Formula; Symmetry; Case; Method; Calculated E_gap [eV]; observed
PdAu2Zn6(100) slab; C2/m, #12; t_film = 4.2 Å; DFT-r2SCAN; 0.00; -
VRu3; -; thin (111)-oriented layer, thickness ≈ 9 Å, Ni substituted for the outermost Ru; DFT-HSE06; 0.00; -
RuNiGeSi(100) slab; P2_1, #4; t_film = 9.3 Å; DFT-r2SCAN; 0.00; -
ordered HfS0.5Te1.5; C2/m, #12; nanosheet, layer number N = 1; HSE06+D3(BJ); 0.30; -
Ta2W2MoS10; Cm; sheet, 1 layer; HISS; 0.67; -
Sn2PtS6; C2/m, #12; nanosheet, 2L; HSE12; 2.74; -
WNiSi(001) slab; Pnma, #62; t_film = 3.5 Å; BEEF-vdW; 0.00; -
PtCu3; Pm-3m; (311) surface, 6.6 Å film; DFT-PBEsol; 0.00; bulk PtCu3 (ordered L1_2, Pm-3m): band gap 0 eV (metallic, no gap)
Lu2O3 (lutetium sesquioxide); R-3c, #167; (10-11) surface, t_film = 9.2 Å; DFT-PBEsol; 2.75; bulk Lu2O3 (cubic, Ia-3): band gap 5.8 eV
La3Ti2N6; -; (101) film, about 8 Å thick (on the ordered crystal's own axes), with Zr for the outermost Ti; DFT-HSE06; 0.00; -
MnAgIn2Se4; I-42m; -; DFT-HSE06; 0.00; -
CsCo2S2(101) slab; I4/mmm, #139; t_film = 3.6 Å; PBEsol+DMFT; 0.00; -